DFT results

## orthorhombic lead uranate (space group #57)
r2SCAN+SOC results
undoped Seebeck coefficient (a, 900 K): 819 μV/K
undoped Seebeck coefficient (b, 900 K): 788 μV/K
undoped Seebeck coefficient (c, 900 K): 684 μV/K

## 1T-SnSeS
r2SCAN+SOC results
remark: The undoped crystal's own electrons and holes change the coefficient by 10 μV/K or more up to 10¹⁸ per cm³ at 900 K, and the second set's often at heavier doping and lower temperature too. Those values hang on the gap, and on giving electrons and holes the same relaxation time. r2SCAN usually makes a gap too narrow. HSE06 gives these bands a gap of 1.48 eV
undoped Seebeck coefficient (a, 600 K): -552 μV/K
undoped Seebeck coefficient (a, 900 K): -439 μV/K
undoped Seebeck coefficient (c, 600 K): -672 μV/K
undoped Seebeck coefficient (c, 900 K): -339 μV/K